Computed values

LaMg3Cu8 (#160) | DFT (r2SCAN) | plasma frequency 3.68 eV | rms electron group velocity at E_F 3.58 ×10⁵ m/s | λ × ρ_0 14.8 ×10⁻¹⁶ Ω m² | minimum plasma energy ħω_p 3.14 eV | maximum plasma frequency 4.58 eV | best-axis ρλ 9.84 ×10⁻¹⁶ Ω m²
IrNb3S8 (#12) | r2SCAN+rVV10 | volume-normalized absorption cross section of a small nanosphere in water (400–700 nm) 13 μm²/μm³ | volume-normalized absorption cross section of a small nanosphere in water (700–1350 nm) 7.6 μm²/μm³
Ba3Zn2Sn2 (#12) | DFT (r2SCAN) | elastic stiffness constant C46 -3.0 GPa
CrPd4Pt (#47) | DFT (r2SCAN) | formation enthalpy -0.10 eV atom⁻¹